{"formula": "Zr2CuAs", "sg": "#11", "xc": "DFT (r2SCAN)", "ρ_calc [g/cm^3]": 7.39, "signed distance to the hull of all other phases (positive above) [meV per atom]": 18, "cohesive energy of the solid [eV per atom]": 5.35, "density of states at the Fermi energy [per eV per atom]": 0.66}